| Crystal | System | Theory | Remark | log₁₀ of the barrier-crossing rate (s⁻¹ per free site) from the gas phase at 25 °C and 1 Torr | log₁₀ of the barrier-crossing rate (s⁻¹ per free site) from the gas phase at 250 °C and 1 Torr | log₁₀ of the barrier-crossing rate (s⁻¹ per free site) from the gas phase at 600 °C and 1 Torr | log10(k/s⁻¹) for barrier crossing from the adsorbed state at 25 °C | log10(k/s⁻¹) for barrier crossing from the adsorbed state at 250 °C | log10(k/s⁻¹) for barrier crossing from the adsorbed state at 600 °C |
|---|---|---|---|---|---|---|---|---|---|
| SiO2 (amorphous, OH surface density 4.1/nm²) | etch step (*O)3SiF + MeOH(g) → (*O)2SiF(OCH3) + *OH (MeOH breaking the Si-O back bond), Si site with initial bond lengths Si-F 1.58 Å and Si-O 1.60, 1.61, 1.63 Å, breaking the 1.63 Å bond, 1.45 nm² cell | transition-state theory on HSE06-D3(BJ)//r2SCAN+rVV10 with a ωB97M-V cluster correction | r2SCAN+rVV10 missed its lab check on barriers; one patch of a glass that a learned potential made; one site of one small amorphous model; the reference surface relaxed to a lower form; the surface is metastable, as it has a lower form | -13.3 | -7.1 | -3.6 | -11.2 | -1.1 | 4.3 |